Simulation summary

tetragonal MgMn<sub>2</sub>Rh<sub>3</sub> (P4/mmm, No. 123)
functional: r²SCAN
lattice constant a: 3.046 Å
lattice constant c: 9.137 Å

orthorhombic YGa<sub>2</sub>AlN<sub>4</sub> (Pmm2, No. 25)
functional: HSE
lattice constant a: 3.292 Å
lattice constant b: 6.840 Å
lattice constant c: 4.443 Å